First-principles data

| crystal | system | functional | remark | result |
|---|---|---|---|---|
| freestanding ZrO2 membrane with (011) faces and 8 cation layers, derived from the polar oIII polymorph (Pca2_1) | polar axis [001], O → N on the + face and O → F on the − face, 1 each per 38 Å² | PBEsol on r2SCAN+rVV10 geometries | not checked against measurements | γ_surf (mean of both faces, relative to the crystal and free HF and NH3 and H2O at 0 K) 1.59 J m⁻²; energy relative to the bulk monoclinic (P21/c) phase and free HF and NH3 and H2O at 0 K 522.4 meV per cation; total energy of the corresponding bulk phase relative to the bulk m-phase (P21/c) 52.3 meV per cation; vacuum-level shift on going from the negatively to the positively polarised face -0.04 eV |
| a free-standing (-101) film of 8 cation layers cut from monoclinic (P21/c) HfO2 | with 3 × (O replaced by 2 F) on each face per 35 Å² cell | r2SCAN+rVV10 | not checked against measurements | γ_surf (mean of both faces, relative to the crystal and free HF and H2O at 0 K) -0.88 J m⁻²; relative energy (references: monoclinic P21/c bulk, free HF and free H2O, 0 K) -237.3 meV per cation; E_sub per substitution of 2 F for one O on the pristine slab, using HF and producing H2O (negative when energetically favoured) -1.968 eV; magnitude of the vacuum-level step across the film 0.01 eV; ionization potential change ΔI compared with the bare slab (bulk valence band top to vacuum level, both faces averaged) 1.40 eV |
| freestanding Hf0.5Zr0.5O2 membrane with (011) faces and 6 cation layers, derived from the polar oIII polymorph (Pca2_1) | polar c axis, alternating Hf/Zr planes, 1 × (F⁻ added to the positive face, O → F on the negative face) per 37 Å² surface cell | PBEsol on r2SCAN+rVV10 geometries | not checked against measurements | γ_surf (mean of both faces, relative to the crystal and free HF and H2O at 0 K) 0.91 J m⁻²; relative energy (references: monoclinic P21/c bulk, free HF and free H2O, 0 K) 410.5 meV per cation; total energy of the corresponding bulk phase relative to the bulk m-phase (P21/c) 55.2 meV per cation; ΔE per added surface charge pair vs. the bare slab (HF consumed, H2O released, ΔE < 0 is favorable) -3.928 eV; vacuum-level shift on going from the negatively to the positively polarised face 1.77 eV |